A neutral Sc vacancy in ScCrO3 (Pnma) (Sc-rich) was studied in r²SCAN, where its formation energy E_f equals 9.62 eV.